With r2SCAN, we obtain for Pd₂Ag in C2/m, monoclinic a density of states at the Fermi level of 0.95 per eV per atom.

Calculations on Mg2Ag6In in P42/mnm with r2SCAN yield a density of states at the Fermi level of 0.28 per eV per atom.

Calculations on HfMoSb₄ in Cm, monoclinic with r2SCAN yield a density of states at the Fermi level of 0.070 per eV per atom.

With r2SCAN, we obtain for Y3PdCu2 in P4/mmm a density of states at the Fermi level of 0.68 per eV per atom.

Calculations on La₃YSb₃ in C2, monoclinic with r2SCAN+rVV10 yield a density of states at the Fermi level of 1.09 per eV per atom.

With r2SCAN, we obtain for La₂Co₃IrSi₄ in P-4m2, tetragonal a density of states at the Fermi level of 0.44 per eV per atom.

Calculations on LiNb₈O₁₄ in Pbam, orthorhombic with r2SCAN yield a density of states at the Fermi level of 0.17 per eV per atom.

With r2SCAN, we obtain for Nb₁₃Pd₃ in Amm2, orthorhombic a density of states at the Fermi level of 0.84 per eV per atom.